When In2WO6 (Pnnm) is calculated with r2SCAN with spin–orbit coupling, the spin-orbit-induced spin splitting in the valence band is 0.00 meV, the coefficient α of the SOC-induced valence-band spin splitting is 0.00 eV Å, the spin-splitting energy ΔE (CB) is 0.00 meV and the spin-splitting parameter α of the conduction band is 0.00 eV Å.
We ran r2SCAN with spin–orbit coupling on K2SnGeBr6 (R3, #146) and found that its spin-orbit-induced spin splitting in the valence band is 0.00 meV, its coefficient α of the SOC-induced valence-band spin splitting is 0.23 eV Å, its conduction-band spin-orbit splitting Δ_SO is 0.29 eV, its spin-splitting energy ΔE (CB) is 0.00 meV and its spin-splitting parameter α of the conduction band is 0.09 eV Å.
When SnSbF5 (Cc) is calculated with r2SCAN with spin–orbit coupling, the spin-orbit-induced spin splitting in the valence band is 0.00 meV, the coefficient α of the SOC-induced valence-band spin splitting is 0.07 eV Å and the spin-splitting energy ΔE (CB) is 52 meV.
We ran r2SCAN with spin–orbit coupling on Ag2GeSiSe4 (Pmn21) and found that its spin-orbit-induced spin splitting in the valence band is 46 meV, its coefficient α of the SOC-induced valence-band spin splitting is 1.1 eV Å and its spin-splitting energy ΔE (CB) is 0.00 meV.
When AuP10 (P-1, #2) is calculated with r2SCAN with spin–orbit coupling, the spin-orbit-induced spin splitting in the valence band is 0.00 meV, the coefficient α of the SOC-induced valence-band spin splitting is 0.00 eV Å, the spin-splitting energy ΔE (CB) is 0.00 meV and the spin-splitting parameter α of the conduction band is 0.00 eV Å.
We ran r2SCAN with spin–orbit coupling on Cs2K2HgSb2 (R-3m, #166) and found that its spin-orbit-induced spin splitting in the valence band is 0.00 meV, its coefficient α of the SOC-induced valence-band spin splitting is 0.00 eV Å, its spin-splitting energy ΔE (CB) is 0.00 meV and its spin-splitting parameter α of the conduction band is 0.00 eV Å.
When Tl3Y(PO4)2 (P-3m1, #164) is calculated with r2SCAN with spin–orbit coupling, the spin-orbit-induced spin splitting in the valence band is 0.00 meV, the coefficient α of the SOC-induced valence-band spin splitting is 0.00 eV Å, the spin-splitting energy ΔE (CB) is 0.00 meV and the spin-splitting parameter α of the conduction band is 0.00 eV Å.
When C6H17Cl3GeO2P2 (P-1, #2) is calculated with r2SCAN with spin–orbit coupling, the spin-orbit-induced spin splitting in the valence band is 0.00 meV, the coefficient α of the SOC-induced valence-band spin splitting is 0.00 eV Å, the spin-splitting energy ΔE (CB) is 0.00 meV and the spin-splitting parameter α of the conduction band is 0.00 eV Å.